| Compound | Space group | System | Theory | Remark | Result |
|---|---|---|---|---|---|
| an isolated pair of neutral O and Ta atoms | - | lowest electronic state found, relative to the separate atoms | scalar-relativistic MP2 | not checked against measurements | interaction energy (0.5 Å apart) 850.6 eV; interaction energy (0.6 Å apart) 462.6 eV; interaction energy (0.7 Å apart) 254.8 eV |
| the gas-phase dissociative electron attachment e⁻ + MoOCl(OiPr) → MoCl(OiPr)⁻ + O | - | - | r²SCAN-D4//ωB97X-D3(BJ) | not checked against measurements | thermochemical threshold energy at 0 K 5.43 eV |
| amorphous HfO2 with 6.7 OH per nm² | - | reaction Hf(NMe2)4 → HfC8H24N4(H)* (in which the surface's O-H bond parts, with what it took from the surface in brackets; Hf(NMe2)4 = tetrakis(dimethylamido)hafnium) at a full inhibitor layer of trimethoxy(propyl)silane (bound by Si(nPr)(OMe)3 + H* → SiC5H13O2* + CH4O; 2.5 per nm²), less one molecule per cell,, 1.19 nm² cell, gas at 10 Pa | transition-state theory on HSE06-D3(BJ)//r²SCAN+rVV10 | not checked against measurements; one patch of a glass that a learned potential made; with estimated vibrations | log10 of the rate constant of the reaction from the adsorbed state in s⁻¹ (250 °C) 4.7 |
| MoSi2 | I4/mmm | Al migration by the vacancy mechanism, on Si's site, paired with a vacancy of Si | r²SCAN | not checked against measurements; may not be converged with the cell's size | solute-vacancy binding energy (positive if they attract) -0.22 eV |
| the gas-phase reaction Al(dmap)I2 → Al(CH3N(CH2)CH2CH(CH3)O)I + HI | - | dmap: 1-dimethylamino-2-propoxide | r²SCAN-D4//PBE0-D3(BJ) | the same calculation in ωB97M-V missed its lab check on main-group barriers; the saddle lies below the separated products; a bond opens before this saddle, over an unknown barrier | activation enthalpy at 298 K (one step) 255.7 kJ/mol |
| gaseous VO(NH2)3⁺ | - | doublet, cation of: triamidooxovanadium | ωB97X-D3(BJ) | - | lowest Hirshfeld spin population on one amido ligand 0.21; highest Hirshfeld spin population on one amido ligand 0.81 |
| Si in place of one Ir atom 4.4 Å below the Ir(111) surface | - | - | rev-vdW-DF2 | - | height of Si above the clean surface's top atoms -4.42 Å; displacement of Si from the lattice site 0.02 Å; distance from Si to the nearest Ir 2.71 Å; Bader charge of Si 0.92 e; largest displacement of a host atom 0.02 Å |
| the aqueous reaction H2O + SiH3(GeH3) → H2 + GeH2(OH)(SiH3) | - | undissociated molecules at 1 mol/L in pure water, no explicit solvent | PBE0-D3(BJ)/SMD//B3LYP-D4 | checked against only a few measurements | Gibbs energy of reaction at 25 °C 12.2 kJ/mol |
| bare Si(100), with buckled dimers (p(2×2)) | - | surface Si atom (bonded to 3 Si, and to Si of the adsorbate; 0.3 Å below the adsorbate-free surface's top heavy atom) beside reacted SiH2Cl2 (split into ClH2Si (on Si) and Cl (on Si)), coverage 0.85 per nm² | HSE06 ΔSCF on r²SCAN+rVV10 geometries | its lab check passed, but had no case like this; other products may be lower | core-level Si 2p3/2 binding energy (from the vacuum level of the adsorbate-free surface, calibrated to one measured line) 104.50 eV; core-level Si 2p3/2 binding-energy shift (relative to the substrate's own line) 0.20 eV |
| gas-phase dissociative ionization e⁻ + AsCl2(NEt2) → AsCl(NEt2) + Cl⁺ + 2 e⁻ | - | - | ωB97M-V//ωB97X-D3(BJ) | not checked against measurements | thermochemical threshold energy at 0 K 16.30 eV |
| Co segregant at the Ti-terminated Ir(111)/TiN(111) coincidence interface | - | most stable site, one solute atom per 1.02 nm², matched at 16:13 surface cells, rotated by 13.9°, TiN strained by 0.8% and 0.8% | r²SCAN | an idealized interface, with no sites tried inside the TiN | shortest Co-Ir distance from the solute 2.63 Å; Bader charge of the Co solute 0.57 e; Hirshfeld magnetic moment of the Co solute 1.87 μB; Voronoi volume of the Co solute 13.7 Å³ |
| H_i near the a-HfO2/a-InGa3Zn2O8 interface | - | 1.4 Å into the amorphous InGa3Zn2O8 from interface 1, bonded to 1 O at charge +1, bonded to 1 In + 1 Zn at charge -1 | HSE | one site in one model; this method missed its lab check | isotropic H-1 hyperfine coupling of the atom with the most spin (charge state 0) 1195.7 MHz |
| β-Si3N4(0001) surface terminated with 6.0 Si-H and 6.0 NH groups per nm² | - | reaction Si-H* + aniline → Si-NHPh* + H2, 1.50 nm² cell | r²SCAN+rVV10 | this method missed its lab check on barriers | activation barrier (from the adsorbed state) 2.32 eV; transition-state energy (relative to the separated reactants) 1.69 eV |
| bare Ru(0001) | - | one impact of a neutral 5 eV H atom, incident along the normal, aimed at a point 0.1 Å from the highest Ru atom, on a line that passes 0.10 Å from Ru at the top and 1.48 Å from Ru 2.0 Å below the top, slab at 0 K, at the moment of the greatest force on the projectile | r²SCAN molecular dynamics | one trajectory, not a mean; leaves out the loss to the electrons, which may be larger | force on the projectile 40.2 eV/Å; distance from the projectile to the nearest Ru atom 1.01 Å; depth of the projectile (below the host's highest atom, negative above it) -1.01 Å; kinetic energy of the projectile 0.11 eV |
| CuAl2 | I4/mcm | pair of nitrogen and oxygen interstitials, θ phase structure, 96-site supercell, 4.42 Å apart, sharing no host neighbours, N beside 4 Al, O beside 4 Al | PBEsol on rescaled r²SCAN geometries | not checked against measurements | binding energy (positive if they attract) -0.040 eV |
| gaseous Ga(vinyl)3 | - | name: trivinylgallium | ωB97M-V//ωB97X-D3(BJ) | not checked against measurements | vertical ionization energy 9.71 eV; adiabatic ionization energy 8.73 eV; adiabatic electron affinity 0.21 eV; anion vertical detachment energy 0.71 eV |